BaMgGe [P213], (110) surface, 5.1 Å film by DFT-r2SCAN → γ$_{surf}$ 0.6 J/m²
Ba2IrO3 [Immm], (010) surface, 8.0 Å film by r²SCAN+D3(BJ) → γ$_{surf}$ 1.2 J/m²